DFT results

[r2SCAN] half-Heusler MgPdSb in F-43m, no. 216: bulk modulus = 91 GPa
[r2SCAN] BaSrAl4O8 in P-31m: bulk modulus = 105 GPa
[r2SCAN] Au5Ta in P-62m, no. 189: bulk modulus = 181 GPa
[r2SCAN] Zr7As4 in C2/m: bulk modulus = 133 GPa